Compound; Case; Theory; Remark; Infrared intensity per cell for polarization perpendicular to the surface [km/mol]
(101)-oriented alpha-cristobalite SiO2 with 4.9 Q3 Si-OH surface sites per nm²; "band of the bend of CH bonded to two C and Hf (the 5th highest in wavenumber of 5 such; 3 modes per cell) at the reacting site after the step O-Hf(C5H5)(NMe2)(OH)* + H2O → O-Hf(C5H5)(OH)2* + HNMe2 (earlier: HfCp(NMe2)3 binds at O-H and loses NMe2 as HNMe2, then H2O replaces the grafted group's NMe2 with OH, releasing HNMe2), A_cell = 1.6 nm²"; rev-vdW-DF2; "not checked against measurements; the product may have lower forms"; 64